Simulation summary

## Al₄Hf₂C₅ (space group R3̄m), indium-on-aluminum substitution (site 1 of 2), 25% In
BLYP results
density of states within about 0.4 eV of the Fermi level: 0.126 states/eV per atom

## HfZrCN (space group R3m)
PET-OMAD-S (machine-learned potential) results
volume: 12.0 Å³/atom

## carbon, substitutional phosphorus atom in a sheet, 1 in 32
DFT-PBEsol results
net spin moment of the cell: 1 μB
largest spin moment on one atom: 0.053 μB

## (100)-oriented rutile-type magnesium hydride surface, 13.5 Å film
r2SCAN+D3(BJ) results
computed smallest direct gap: 4.236 eV

## BiSbTe₃ (space group R3m)
PBE+D3(BJ) results
formation energy: -0.17 eV/atom

## WSeTe (space group P6₃mc), neutral tellurium self-interstitial, 24-atom cell, from the pure elements
rev-vdW-DF2 results
remark: doubtful: the cell, or its vacuum, may be too small for this result
formation energy: 4.23 eV

## (110)-oriented half-Heusler TaFeSb surface, 10.5 Å film
DFT-PBE results
remark: doubtful
work function: 4.16 eV

## Mg₂SiSe₆S (space group R3)
PBE+D3(BJ) results
elastic constant C33: 30.55 GPa
elastic constant C44: 11.89 GPa
Poisson's ratio (Hill average): 0.236

## (101̄1)-oriented GST124 surface (space group R3̄m), 7.3 Å film
DFT-PBEsol results
work function: 4.56 eV

## KZnAs (space group P6₃/mmc)
DFT-HSE06 results
computed widest gap near the Fermi level: 1.300 eV
computed gap between filled and empty levels: 1.300 eV

## SnGeSi (space group Pm), neutral tin antisite on the silicon site (next to 2 Ge, 1 Si and 1 Sn), 24-atom cell
DFT-PBE results
mean outward shift of the defect site's first shell of neighbours: 0.172 Å
largest shift of a host atom: 0.200 Å

## Hg2SeTe (space group R3m), (11-20) surface, 4.6 Å film
DFT-PBE results
computed band gap: 1.17 eV

## MoVS₂Te₂ (space group P3m1), neutral vacant vanadium site, 24-atom cell
DFT (LDA) results
density of states within about 0.4 eV of the Fermi level: 0.345 states/eV per atom
net spin moment of the cell: 0.000 μB
largest spin moment on one atom: 0.000 μB

## Nb2S3Se (space group P3m1), neutral S-on-Se antisite (site 1 of 2), 36-atom cell
PBE+D3(BJ) results
remark: doubtful
density of states within about 0.4 eV of the Fermi level: 0.686 states/eV per atom

## antifluorite magnesium germanide, antimony-on-germanium substitution, 1 in 8
DFT-PBEsol results
computed gap between filled and empty levels: 0.000 eV
computed widest gap near the Fermi level: 0.249 eV
observed: undoped Mg2Ge (Fm-3m): band gap 0.57 eV

## platinum diarsenide, (001) film, about 11 Å thick, with Sb for the outermost As
DFT-PBEsol results
computed band gap: 0.00 eV

## boron nitride (space group P6̄m2), sheet, 3 layers
DFT (LDA) results
ionization energy: 6.12 eV

## InGa₂N₃ (space group Cm)
DFT-PBEsol results
lattice constant a: 17.10 Å
lattice constant b: 3.283 Å
lattice constant c: 5.726 Å

## InP, (110) film, about 8 Å thick
PBE+D3 results
computed smallest direct gap: 1.325 eV

## InGaSSe (space group R3m), sheet, 3 layers
PBE0@PBE results
computed band gap: 2.16 eV

## (110)-oriented NaSi₂N₃ surface (space group Cmc2₁), 9.5 Å film
DFT-PBEsol results
mean distance to the nearest neighbour: 1.808 Å
distance between the film's outermost nuclei: 8.544 Å
shortest distance between two atoms: 1.649 Å

## EuCo₂Al₉ (space group P6/mmm), neutral vacant cobalt site, 24-atom cell
DFT-PBE results
net spin moment of the cell: 14.06 μB
largest spin moment on one atom: 6.587 μB

## BaSr₂Pt₃Sb₃ (space group R32)
DFT-PBEsol results
bulk modulus: 67 GPa

## (100)-oriented perovskite gadolinium scandate surface, 11.5 Å film
DFT-HSE06 results
largest spin moment on one atom: 6.882 μB

## W₄Se₅S₃ (space group Cm)
PBE+D3(BJ) results
lattice constant a: 25.77 Å
lattice constant b: 3.232 Å
lattice constant c: 5.587 Å

## In₂Al₃P₂As₃ (space group Cm), neutral vacant aluminum site (next to 1 As and 3 P), 30-atom cell, from the pure elements
DFT (LDA) results
formation energy: 4.52 eV

## Hf₃ZrSe₈ (space group C2/m), sheet, 2 layers
SevenNet-0+D3(BJ) (machine-learned potential) results
cleavage energy: 0.47 J/m2

## GaAlAsSb (space group Pmm2), Zn substituting for Ga, 1 in 8
PBE+D3 results
computed widest gap near the Fermi level: 0.343 eV
computed gap between filled and empty levels: 0.000 eV

## (101̄0)-oriented AgLiCl₂ surface (space group R3̄m), 6.4 Å film
DFT-PBE results
ionization energy: 5.86 eV

## (112̄0)-oriented HgZnS₂ surface (space group R3m), 4.0 Å film
DFT-PBE results
electron affinity: 4.09 eV

## BiSbSe₃ (space group R3m), sheet, 1 layer
PBE+D3(BJ) results
remark: doubtful
ionization energy: 5.61 eV

## MgCd₅Se₅Te (space group Cm), antimony-on-cadmium substitution (site 2 of 5), 1 in 15
DFT-PBEsol results
computed widest gap near the Fermi level: 0.865 eV
computed gap between filled and empty levels: 0.000 eV